When the aqueous conversion of [In(C3H11N2)(OH)(H2O)4]³⁺ (octahedral, singlet, ligand bound by 1 amine N, protonated at amine N) to [In(C3H11N2)(OH)(H2O)5]³⁺ (pentagonal bipyramidal, singlet, ligand bound by 1 amine N, protonated at amine N) (balanced by liquid water; ligand, in any protonation state: 1,3-diaminopropane) is calculated with PBE0-D3(BJ)/SMD//B3LYP-D4 with no outer waters (remark: not checked against measurements), the standard Gibbs energy change at 25 °C is 32.7 kJ/mol.
When CH3NHCH adsorbed on Rh(111) is calculated with rev-vdW-DF2 (remark: this method missed its lab check), the formation energy (against CH4(g), NH3(g) and H2(g)) is 1.22 eV.